Computed values

* InGaZnO$_{4}$ in the amorphous state, Zn atom (bonded to 4 O and 1 H; to 5 O without the defect; 1.75 Å from the defect) at an O vacancy holding one H (charge -1; as H on metal; the missing O was bonded to 1 In, 1 Ga and 1 Zn; nearest metals In at 1.5 Å, Ga at 1.6 Å, Ga at 2.6 Å, Ga at 3.5 Å and Ga at 3.6 Å): r2SCAN meta-GGA (remark: not checked against measurements; a learned potential made the glass; the structure isn't a minimum in HSE06; metals trap two of the electrons, and in HSE06 such forms are almost never as stable as charge +1; without the cell's charged background, about 0.2 eV higher per unit of positive charge; with the core hole its sign may differ) initial-state Zn 1s binding-energy shift (relative to its element's mean in the defect-free film) 0.39 eV, initial-state Zn 1s binding-energy shift (relative to the same atom without the defect) 0.27 eV